DFT results

1. K2GeBr4 in C2/m, No. 12, biaxially strained by +0.5% in the (001) plane: r2SCAN meta-GGA longest Ge bond length in the first coordination shell 2.858 Å, lattice strain Δd/d0 of the (001) planes -0.356 %
2. Cu2GeS2Se in Imm2, No. 44, biaxially strained by +1% in the (001) plane: r2SCAN meta-GGA longest Ge bond length in the first coordination shell 2.470 Å, lattice strain Δd/d0 of the (001) planes -1.193 %